atomic N adsorbed on 4H-SiC(000-1), with one H on each top C atom (coverage of 1.02 nm⁻²) was studied in ωB97M-V//r2SCAN+rVV10 (remark: not checked against measurements; a bond of the surface opens), where its adsorption energy E_ads (negative = exothermic) equals -2.06 eV and its adsorption energy per half N2 molecule consumed, free N2 as reference equals 2.95 eV. Within r2SCAN+rVV10//rev-vdW-DF2, Al(CH3)3 adsorbed on Al/Ni-terminated NiAl(110) precovered with 1.2 iPr-dad per nm² (1.64 nm² cell, iPr-dad: 1,4-diisopropyl-1,4-diazabutadiene) (remark: the same calculation in rev-vdW-DF2 missed its lab check on clean surfaces) is found to have an E_ads (negative if bound) of -1.15 eV. pyridine adsorbed on AlN(10-10), with one OH on each top Al and one H on each top N (1.08 intact molecules per nm²) was studied in RPBE-D3//r2SCAN+rVV10 (remark: not checked against measurements; the surface is metastable, as it has a lower form), where its adsorption energy E_ads (negative = exothermic) equals -0.56 eV. CH3 adsorbed on Ni-terminated δ-Ni2Si(100) (axes b < a < c) precovered with 2.9 CH2CHCH2 per nm² (A = 1.05 nm²) was studied in r2SCAN+rVV10//rev-vdW-DF2 (remark: the same calculation in rev-vdW-DF2 missed its lab check on clean surfaces), where its E_ads (negative if bound) equals -2.00 eV and its adsorption energy penalty vs. the clean surface (positive = weaker binding) equals 0.15 eV. H2 adsorbed on fluorinated bixbyite Y2O3(111), with 3.1 bridging F per nm² (coverage 0.52 per nm², intact) was studied in HSE06-D3//r2SCAN+rVV10 (remark: not checked against measurements), where its adsorption energy E_ads (negative = exothermic) equals -0.19 eV. Al(CH3)Cl2 adsorbed on Al/Ru-terminated RuAl(110) was studied in RPBE//rev-vdW-DF2 (remark: the same calculation in rev-vdW-DF2 missed its lab check), where its E_ads (negative if bound) equals -1.07 eV and its ΔE_form (ref. Al(s), CH4(g), HCl(g), H2(g)) equals -2.49 eV. Within rev-vdW-DF2, MoBr4 adsorbed on Mo(110) precovered with 10.7 NH per nm² (1.12 nm² cell) (remark: this method missed its lab check on clean surfaces; an adsorbed state may be short-lived) is found to have an E_ads (negative if bound) of -3.16 eV. Ir(C2H4)2(acac) on Ir(211) with 7.7 O atoms nm⁻² preadsorbed (1.82 nm² cell, acac: acetylacetonate) was studied in rev-vdW-DF2 (remark: this method missed its lab check on clean surfaces), where its E_ads (negative if bound) equals -2.16 eV. Si2Cl6 on NiSi(111) with mixed Ni/Si termination and a dmap precoverage of 1.9 per nm² (1.54 nm² cell, dmap: 1-dimethylamino-2-propoxide) was studied in rev-vdW-DF2 (remark: this method missed its lab check on clean surfaces; the layer has a lower arrangement that the search missed), where its E_ads (negative if bound) equals -0.56 eV. Within rev-vdW-DF2, adsorbed SiHCl3 on the Si-terminated tetragonal-phase MoSi2(112) slab with a preadsorbed N(CH3)2 coverage of 4.0 nm⁻² (A = 1.24 nm²) (remark: this method missed its lab check on clean surfaces) is found to have an E_ads (negative if bound) of -0.31 eV and an adsorption energy penalty vs. the clean surface (positive = weaker binding) of 0.09 eV. Hf(NEtMe)4 adsorbed on bare Ti(0001) (0.64 intact molecules per nm²) was studied in rev-vdW-DF2 (remark: the same calculation in r2SCAN+rVV10 missed its lab check; at best metastable, as a reacted form is lower in r2SCAN+rVV10), where its adsorption energy E_ads (negative = exothermic) equals -3.16 eV. Within optB88-vdW//rev-vdW-DF2, the F adatom on Si-precovered tetragonal WSi2(112) (Si termination plus 16.9 Si adatoms/nm²) (A = 1.24 nm²) (remark: the same calculation in rev-vdW-DF2 missed its lab check on clean surfaces; the surface itself rearranges; the layer rearranges into a lower form than its reference; the layer has a lower arrangement that the search missed) is found to have an E_ads (negative if bound) of -5.67 eV. SiMe4 adsorbed on fluorinated rutile SnO2(110), with 4.7 terminal F and 4.7 bridging F per nm² (0.78 intact molecules per nm²) was studied in RPBE-D3//r2SCAN+rVV10 (remark: not checked against measurements; the gap nearly closes, so it's sensitive to the cell and method; depends on the slab's thickness; at best metastable, as a reacted form is lower in r2SCAN+rVV10), where its adsorption energy E_ads (negative = exothermic) equals -0.49 eV. Within RPBE-D3//r2SCAN+rVV10, AsH3 on a GaN(0001) slab with OH on three out of four top Ga atoms and H2O on the others (0.95 intact molecules per nm²) (remark: not checked against measurements; the slab has an unscreened polarization field; the surface is metastable, as it has a lower form) is found to have an adsorption energy E_ads (negative = exothermic) of -0.20 eV. CH2NH on the Al-terminated (10-11) surface of Ni2Al3 was studied in RPBE//rev-vdW-DF2 (remark: the same calculation in rev-vdW-DF2 missed its lab check), where its E_ads (negative if bound) equals -2.03 eV and its formation energy relative to CH4(g), NH3(g) and H2(g) equals 0.43 eV. Ru(acac)3 on the B-covered Ru(10-15) surface (B coverage 10.6 nm⁻²) (1.69 nm² cell, acac: acetylacetonate) was studied in optB88-vdW//rev-vdW-DF2 (remark: the same calculation in rev-vdW-DF2 missed its lab check on clean surfaces; the surface itself rearranges; the program warned about an electronic state; the search may have missed a lower arrangement of the layer), where its E_ads (negative if bound) equals -3.14 eV. Within RPBE-D3//r2SCAN+rVV10, W(NtBu)2(NMe2)2 adsorbed on bare rutile TiO2(110) (0.65 intact molecules per nm²) (remark: not checked against measurements; partly dissociated, with a bond stretched by over 18%; depends on the slab's thickness; at best metastable, as a reacted form is lower in r2SCAN+rVV10) is found to have an adsorption energy E_ads (negative = exothermic) of -1.80 eV. the TaF5 adsorbate on the aluminum-terminated (110) face of Al3Ta already covered by 17.2 additional aluminum atoms per square nanometer (A = 1.4 nm²) was studied in rev-vdW-DF2 (remark: this method missed its lab check on clean surfaces), where its E_ads (negative if bound) equals -0.87 eV and its adsorption energy penalty vs. the clean surface (positive = weaker binding) equals 1.34 eV. Within rev-vdW-DF2, ZnEt2 adsorbed on Pt(111), with a quarter layer of O in fcc hollows (2×2) (0.94 intact molecules per nm²) (remark: not checked against measurements; at best metastable, as a reacted form is lower in r2SCAN+rVV10) is found to have an adsorption energy E_ads (negative = exothermic) of -0.90 eV. Within ωB97M-V//r2SCAN+rVV10, PCl3(ads) on bare monoclinic-phase HfO2(-111) (0.76 intact molecules per nm²) (remark: not checked against measurements; at best metastable, as a reacted form is lower in r2SCAN+rVV10) is found to have an adsorption energy E_ads (negative = exothermic) of -1.12 eV. Within r2SCAN+rVV10, TaCl5 adsorbed on an α-cristobalite SiO2(101) slab carrying 4.9 F per nm² (0.61 intact molecules per nm²) (remark: not checked against measurements) is found to have an adsorption energy E_ads (negative = exothermic) of -0.58 eV. Within HSE06-D3//r2SCAN+rVV10, SiMe3(NMe2) adsorbed on β-Si3N4(0001) with 6.0 Cl and 6.0 NH per nm² (0.67 intact molecules per nm²) (remark: not checked against measurements) is found to have an adsorption energy E_ads (negative = exothermic) of -0.48 eV. Within optB88-vdW//rev-vdW-DF2, SiH2I2 adsorbed on Si-terminated PtSi(011) (axes b < a < c) with 10.1 F per nm² adsorbed beforehand (A = 1.58 nm²) (remark: the same calculation in rev-vdW-DF2 missed its lab check on clean surfaces; the surface itself rearranges; the layer rearranges into a lower form than its reference; an adsorbed state may be short-lived; it may split as it lands; the layer has a lower arrangement that the search missed; may include a further rebuilding of the surface) is found to have an E_ads (negative if bound) of -0.57 eV. Within r2SCAN+rVV10, Ti(NMe2)4 adsorbed on bare Si0.5Ge0.5(100), with buckled dimers (p(2×2)) (0.82 intact molecules per nm²) (remark: this method missed its lab check; partly dissociated, with a bond stretched by over 18%; one random arrangement of the alloy) is found to have an adsorption energy E_ads (negative = exothermic) of -3.37 eV.